Computed values

[binary-encounter-Bethe (BEB) theory on G0W0 levels//ωB97X-D3(BJ)] gaseous tBu-amd, name: the neutral radical of the N,N'-di-tert-butylacetamidinato ligand (remark: this method missed its lab check): peak total electron-impact ionization cross section = 33.0 Å²
[rev-vdW-DF2] clean Re(0001), ordered monolayer of the phosphonic acid C8H19O3P (R-PO(OH)2 → RPO3H* + ½ H2, R = octyl), Γ = 3.81 molecules nm⁻², 1/cell (remark: this kind of calculation missed its lab check; such changes were mostly too negative): change in work function on coating = -2.45 eV